Ziman's formula (on r²SCAN's electron-phonon coupling, with PBEsol's spin-orbit correction) run on B6Sc2Ta (space group P6/mmm) finished: temperature coefficient of the phonon-limited resistivity at room temperature (r2SCAN, with any spin-orbit correction) = 0.511 % per K
Ziman's formula (on r²SCAN's electron-phonon coupling, with PBEsol's spin-orbit correction) run on NPbTi3 (space group Cmcm) finished: temperature coefficient of the phonon-limited resistivity at room temperature (r2SCAN, with any spin-orbit correction) = 0.389 % per K
Ziman's formula (on r²SCAN's electron-phonon coupling, with PBEsol's spin-orbit correction) run on HgReTi2 (space group Fm-3m), spin-orbit: if heavy finished: temperature coefficient of the phonon-limited resistivity at room temperature (r2SCAN, with any spin-orbit correction) = 0.367 % per K
Ziman's formula (on r²SCAN's electron-phonon coupling, with PBEsol's spin-orbit correction) run on Hf4BN3 (space group R-3m), spin-orbit: if heavy finished: temperature coefficient of the phonon-limited resistivity at room temperature (r2SCAN, with any spin-orbit correction) = 0.409 % per K
Ziman's formula (on r²SCAN's electron-phonon coupling, with PBEsol's spin-orbit correction) run on HfNb2P (space group Cmcm) finished: temperature coefficient of the phonon-limited resistivity at room temperature (r2SCAN, with any spin-orbit correction) = 0.376 % per K
Ziman's formula (on r²SCAN's electron-phonon coupling, with PBEsol's spin-orbit correction) run on BSeTa (space group R-3m) finished: temperature coefficient of the phonon-limited resistivity at room temperature (r2SCAN, with any spin-orbit correction) = 0.410 % per K
Ziman's formula (on r²SCAN's electron-phonon coupling, with PBEsol's spin-orbit correction) run on W7Zr (space group P4/mmm), spin-orbit: if heavy finished: temperature coefficient of the phonon-limited resistivity at room temperature (r2SCAN, with any spin-orbit correction) = 0.369 % per K
Ziman's formula (on r²SCAN's electron-phonon coupling, with PBEsol's spin-orbit correction) run on InSn2S4 (space group R-3m), spin-orbit: if heavy finished: temperature coefficient of the phonon-limited resistivity at room temperature (r2SCAN, with any spin-orbit correction) = 0.355 % per K
Ziman's formula (on r²SCAN's electron-phonon coupling, with PBEsol's spin-orbit correction) run on BeCu4Lu (space group P-6m2), spin-orbit: if heavy finished: temperature coefficient of the phonon-limited resistivity at room temperature (r2SCAN, with any spin-orbit correction) = 0.364 % per K
Ziman's formula (on r²SCAN's electron-phonon coupling, with PBEsol's spin-orbit correction) run on VW3 (space group Immm), spin-orbit: if heavy finished: temperature coefficient of the phonon-limited resistivity at room temperature (r2SCAN, with any spin-orbit correction) = 0.385 % per K
Ziman's formula (on r²SCAN's electron-phonon coupling, with PBEsol's spin-orbit correction) run on Au4In3Pb3 (space group P3m1) finished: temperature coefficient of the phonon-limited resistivity at room temperature (r2SCAN, with any spin-orbit correction) = 0.339 % per K
Ziman's formula (on r²SCAN's electron-phonon coupling, with PBEsol's spin-orbit correction) run on AuCu3-type YTl3 (space group Pm-3m) finished: temperature coefficient of the phonon-limited resistivity at room temperature (r2SCAN, with any spin-orbit correction) = 0.339 % per K
Ziman's formula (on r²SCAN's electron-phonon coupling, with PBEsol's spin-orbit correction) run on BHf5Sb3 (space group P63/mcm) finished: temperature coefficient of the phonon-limited resistivity at room temperature (r2SCAN, with any spin-orbit correction) = 0.364 % per K
Ziman's formula (on r²SCAN's electron-phonon coupling, with PBEsol's spin-orbit correction) run on CHf2Zn (space group Cmcm) finished: temperature coefficient of the phonon-limited resistivity at room temperature (r2SCAN, with any spin-orbit correction) = 0.384 % per K
Ziman's formula (on r²SCAN's electron-phonon coupling, with PBEsol's spin-orbit correction) run on AsTeTh2 (space group R-3m), spin-orbit: if heavy finished: temperature coefficient of the phonon-limited resistivity at room temperature (r2SCAN, with any spin-orbit correction) = 0.342 % per K
Ziman's formula (on r²SCAN's electron-phonon coupling, with PBEsol's spin-orbit correction) run on AsTe2Zr2 (space group R-3m), spin-orbit: if heavy finished: temperature coefficient of the phonon-limited resistivity at room temperature (r2SCAN, with any spin-orbit correction) = 0.356 % per K
Ziman's formula (on r²SCAN's electron-phonon coupling, with PBEsol's spin-orbit correction) run on CrW7 (space group R-3m) finished: temperature coefficient of the phonon-limited resistivity at room temperature (r2SCAN, with any spin-orbit correction) = 0.375 % per K
Ziman's formula (on r²SCAN's electron-phonon coupling, with PBEsol's spin-orbit correction) run on Rh2Sn3 (space group P63/mmc) finished: temperature coefficient of the phonon-limited resistivity at room temperature (r2SCAN, with any spin-orbit correction) = 0.347 % per K
Ziman's formula (on r²SCAN's electron-phonon coupling, with PBEsol's spin-orbit correction) run on CdLi8Tl3 (space group Cm) finished: temperature coefficient of the phonon-limited resistivity at room temperature (r2SCAN, with any spin-orbit correction) = 0.360 % per K
Ziman's formula (on r²SCAN's electron-phonon coupling, with PBEsol's spin-orbit correction) run on Nb2ReB2 (space group P4/mbm) finished: temperature coefficient of the phonon-limited resistivity at room temperature (r2SCAN, with any spin-orbit correction) = 0.422 % per K
Ziman's formula (on r²SCAN's electron-phonon coupling, with PBEsol's spin-orbit correction) run on Ir5Pt (space group P4/mmm) finished: temperature coefficient of the phonon-limited resistivity at room temperature (r2SCAN, with any spin-orbit correction) = 0.359 % per K
Ziman's formula (on r²SCAN's electron-phonon coupling, with PBEsol's spin-orbit correction) run on Sc3As2Te (space group I4/mmm) finished: temperature coefficient of the phonon-limited resistivity at room temperature (r2SCAN, with any spin-orbit correction) = 0.373 % per K
Ziman's formula (on r²SCAN's electron-phonon coupling, with PBEsol's spin-orbit correction) run on C3Hf2Nb (space group P-3m1) finished: temperature coefficient of the phonon-limited resistivity at room temperature (r2SCAN, with any spin-orbit correction) = 0.447 % per K
Ziman's formula (on r²SCAN's electron-phonon coupling, with PBEsol's spin-orbit correction) run on SbSe4Te (space group P2/m) finished: temperature coefficient of the phonon-limited resistivity at room temperature (r2SCAN, with any spin-orbit correction) = 0.341 % per K